Calculated properties

the reaction RuCl4* → RuCl3* + Cl* on Ru(0001) precovered with 5.9 Cl per nm², 1.02 nm² cell / harmonic transition-state theory on optB88-vdW//rev-vdW-DF2 (remark: the same calculation in rev-vdW-DF2 missed its lab check on clean surfaces' barriers; an adsorbed state may be short-lived; the barrier may be too high, as the path starts above the reactants' lowest state; only an estimate, as no saddle converged; may be too fast, as any rise to the separated fragments isn't counted) / log10 of the forward rate constant in s⁻¹ (200 °C) 6.7 / log10 of the forward rate constant in s⁻¹ (300 °C) 7.7 / log10 of the forward rate constant in s⁻¹ (400 °C) 8.5
step with initial state cyclo[C(C)CHCHCHCH]* and final state CHCHCHCHCC* on Rh (100) / harmonic transition-state theory on r2SCAN+rVV10//rev-vdW-DF2 (remark: the same calculation in rev-vdW-DF2 missed its lab check on barriers) / log10 of the forward rate constant in s⁻¹ (200 °C) 4.9 / log10 of the forward rate constant in s⁻¹ (300 °C) 6.3 / log10 of the forward rate constant in s⁻¹ (400 °C) 7.4 / log10 of the backward rate constant in s⁻¹ (300 °C) 6.6
reaction Ir(Me-amd)(CO)2* → Ir(CO)2* + Me-amd* on Ir(111) precovered with 7.4 O per nm², 1.61 nm² cell, Me-amd: N,N'-dimethylacetamidinate / harmonic transition-state theory on optB88-vdW//rev-vdW-DF2 (remark: the same calculation in rev-vdW-DF2 missed its lab check on clean surfaces' barriers; DFT didn't follow the whole path; may be too fast, as any rise to the separated fragments isn't counted) / log10 of the forward rate constant in s⁻¹ (200 °C) 4.1 / log10 of the forward rate constant in s⁻¹ (300 °C) 5.8 / log10 of the forward rate constant in s⁻¹ (400 °C) 7.1 / log10 of the reaction probability per collision from the gas (300 °C, if the layer doesn't block it) 0.0
Mo(acac)2 + H → Mo(acac) + H(acac) (all species adsorbed on Mo(111)), Hacac: acetylacetone (enol), acac: acetylacetonate / harmonic transition-state theory on rev-vdW-DF2 (remark: this method missed its lab check on barriers; a much lower path may exist; only an estimate, as no saddle converged) / log10 of the forward rate constant in s⁻¹ (200 °C, per site at unit coverages) -32.0 / log10 of the forward rate constant in s⁻¹ (300 °C, per site at unit coverages) -24.2 / log10 of the forward rate constant in s⁻¹ (400 °C, per site at unit coverages) -18.7 / log10 of the backward rate constant in s⁻¹ (300 °C, per site at unit coverages) -15.3